* FrNaHgTe2 (Cmme): r²SCAN+rVV10 average Bader charge of Fr 0.79 e, average Bader charge of Na 0.82 e, average Bader charge of Hg 0.04 e, average Bader charge of Te -0.82 e
* cubic GaCuRuSc (F-43m): r2SCAN meta-GGA average Bader charge of Sc 1.50 e, average Bader charge of Ru -1.18 e, average Bader charge of Cu -0.39 e, average Bader charge of Ga 0.07 e
* trigonal VAl2Sr3O9 (P-3m1): r2SCAN meta-GGA average Bader charge of Sr 1.62 e, average Bader charge of Al 2.60 e, average Bader charge of V 2.37 e, average Bader charge of O -1.38 e
* orthorhombic Ga2ZnBa2 (Immm): r2SCAN meta-GGA average Bader charge of Ba 1.12 e, average Bader charge of Zn -0.41 e, average Bader charge of Ga -0.91 e
* monoclinic C9H15NO3 (P2_1): r²SCAN+rVV10 average Bader charge of C 0.38 e, average Bader charge of H 0.08 e, average Bader charge of O -1.13 e, average Bader charge of N -1.24 e
* monoclinic GaY3OS (P2_1/m): r2SCAN meta-GGA average Bader charge of Y 1.77 e, average Bader charge of Ga -2.25 e, average Bader charge of O -1.46 e, average Bader charge of S -1.60 e
* tetragonal BeMgH4 (I4_1/amd): r2SCAN meta-GGA average Bader charge of Mg 1.72 e, average Bader charge of Be 1.64 e, average Bader charge of H -0.84 e
* rhombohedral ReNiF6 (R-3): r²SCAN+U average Bader charge of Ni 1.54 e, average Bader charge of Re 2.58 e, average Bader charge of F -0.69 e
* monoclinic HfSc5Sb6 (C2/m): r²SCAN+rVV10 average Bader charge of Sc 1.57 e, average Bader charge of Hf 1.63 e, average Bader charge of Sb -1.58 e
* monoclinic V2RhS6 (C2/m): r²SCAN+rVV10 average Bader charge of Rh 0.33 e, average Bader charge of V 1.56 e, average Bader charge of S -0.57 e
* rhombohedral BiCr3B4O12 (R32): r²SCAN+U average Bader charge of Bi 2.08 e, average Bader charge of Cr 1.96 e, average Bader charge of B 2.42 e, average Bader charge of O -1.47 e
* monoclinic Sn4PdAs2 (C2/m): r²SCAN+rVV10 average Bader charge of Pd -0.75 e, average Bader charge of Sn 0.57 e, average Bader charge of As -0.77 e
* tetragonal Rh6MnSc (P4/mmm): r2SCAN meta-GGA average Bader charge of Sc 1.60 e, average Bader charge of Mn 0.93 e, average Bader charge of Rh -0.42 e
* YScC (P3m1): r²SCAN+rVV10 average Bader charge of Y 1.23 e, average Bader charge of Sc 1.16 e, average Bader charge of C -2.39 e
* orthorhombic Sn6Nb5Ti5 (Amm2): r2SCAN meta-GGA average Bader charge of Ti 1.02 e, average Bader charge of Nb 0.49 e, average Bader charge of Sn -1.26 e
* hexagonal SnNiLa (P-62m): r2SCAN meta-GGA average Bader charge of La 1.31 e, average Bader charge of Ni -0.81 e, average Bader charge of Sn -0.50 e
* orthorhombic ZnLa6Sb15 (Imm2): r²SCAN+rVV10 average Bader charge of La 1.53 e, average Bader charge of Zn 0.15 e, average Bader charge of Sb -0.62 e
* tetragonal Rh4MoZr5 (P4/mmm): r2SCAN meta-GGA average Bader charge of Zr 1.47 e, average Bader charge of Mo -1.15 e, average Bader charge of Rh -1.55 e
* orthorhombic Tl3Ca7N2 (Cmmm): r2SCAN meta-GGA average Bader charge of Ca 1.34 e, average Bader charge of Tl -1.75 e, average Bader charge of N -2.07 e
* rhombohedral Hf3Sc5N8 (R-3m): r2SCAN meta-GGA average Bader charge of Sc 1.80 e, average Bader charge of Hf 2.20 e, average Bader charge of N -1.95 e
* tetragonal InZn2Rh5B2 (P4/mbm): r2SCAN meta-GGA average Bader charge of Rh -0.43 e, average Bader charge of Zn 0.65 e, average Bader charge of In 0.56 e, average Bader charge of B 0.14 e
* monoclinic Rh2Sc3Si4 (C2/m): r2SCAN meta-GGA average Bader charge of Sc 1.57 e, average Bader charge of Rh -1.38 e, average Bader charge of Si -0.49 e
* monoclinic Pd3NiTiZrHfAs4 (Pm): r2SCAN meta-GGA average Bader charge of Hf 1.79 e, average Bader charge of Zr 1.64 e, average Bader charge of Ti 1.44 e, average Bader charge of Ni -0.16 e, average Bader charge of Pd -0.48 e, average Bader charge of As -0.82 e
* Ca4Zn3Sn (R-3m): r2SCAN meta-GGA average Bader charge of Ca 1.31 e, average Bader charge of Zn -1.14 e, average Bader charge of Sn -1.80 e
* orthorhombic SnY4Se2 (Cmcm): r²SCAN+rVV10 average Bader charge of Y 1.44 e, average Bader charge of Sn -2.26 e, average Bader charge of Se -1.74 e
* cubic PtFe4V (F-43m): r2SCAN meta-GGA average Bader charge of V 1.10 e, average Bader charge of Fe 0.02 e, average Bader charge of Pt -1.18 e
* trigonal NbAgTeO6 (P-31c): r2SCAN meta-GGA average Bader charge of Ag 0.80 e, average Bader charge of Nb 2.86 e, average Bader charge of Te 3.41 e, average Bader charge of O -1.18 e
* monoclinic AlSrSbO5 (C2/c): r2SCAN meta-GGA average Bader charge of Sr 1.65 e, average Bader charge of Al 2.56 e, average Bader charge of Sb 3.15 e, average Bader charge of O -1.47 e
* orthorhombic MnLuCsS3 (Cmcm): r²SCAN+rVV10 average Bader charge of Cs 0.82 e, average Bader charge of Lu 1.97 e, average Bader charge of Mn 1.12 e, average Bader charge of S -1.30 e
* orthorhombic PtRhMoV (Pmmm): r2SCAN meta-GGA average Bader charge of V 1.13 e, average Bader charge of Mo 0.65 e, average Bader charge of Rh -0.62 e, average Bader charge of Pt -1.16 e
* monoclinic RuPd2F8 (C2/m): r2SCAN meta-GGA average Bader charge of Pd 1.35 e, average Bader charge of Ru 2.23 e, average Bader charge of F -0.62 e
* tetragonal Al3RuNi2 (P4/mmm): r2SCAN meta-GGA average Bader charge of Ni -1.61 e, average Bader charge of Ru -2.54 e, average Bader charge of Al 1.92 e